First-principles data

r2SCAN gives V7BiSr8K8O32 in P1 a shear modulus G of 30 GPa and a tensile modulus of 76 GPa. the study of adsorption in HSE06+D4 (starting from r2SCAN's structures) predicts that the Pd5Ni6Ge6 (001) surface in I4/mmm has a ΔE_ads(CO) at the HSE06-D4 level of -0.22 eV. r2SCAN+rVV10 gives the (011) surface of LiOH·H2O in C2221 a surface energy per unit area of 0.46 J m-2. r2SCAN, against HSE06's band edges predicts that Na on Ca's site in K3Ca12Bi4Se3Br9 in Pm-3n has an acceptor charge transition level referenced to the VBM of 0.32 eV, a deepest defect level measured from the nearest band edge of 0.32 eV, an acceptor PL peak energy of 1.61 eV and a defect capture barrier E_b (classical) of 1.66 eV. HSE06 predicts that VPdNaO4 in P4_122 has a calculated minimum direct band gap of 2.46 eV. RPBE predicts that the MnNiO2 (10-14) surface in R-3m (remark: on (10−14), C next to Ni, O to Mn) has a DFT-RPBE CO2 dissociation barrier starting from the gas-phase molecule of 1.94 eV and a CO2 dissociation TS energy (RPBE) of 1.94 eV. r2SCAN+rVV10 predicts that the BSF (0001) surface in P3c1 has a surface energy per unit area of 0.18 J m-2. r2SCAN+U predicts that the TaNiYCaO6 (010) surface in Pc (against: GaAs) (remark: about 0.4 eV less on a face of like energy) has an ionisation energy I at the semilocal level of 6.98 eV and an electron affinity (semilocal DFT) of 2.95 eV. r2SCAN+rVV10 predicts that V14Mo14O76Te in P1 (remark: the magnetic order is undecided) has a net magnetic moment μ of 0.06 μB per atom. r2SCAN predicts that Ru2MnSn in I4/mmm has a shear modulus G of 110 GPa and a tensile modulus of 278 GPa. r2SCAN+rVV10 gives K3SbO4 in P-1 a volume per atom of 17.5 Å³/atom. HSE06 gives Zn3TeSe2 in Cc a calculated bandgap energy of 2.27 eV.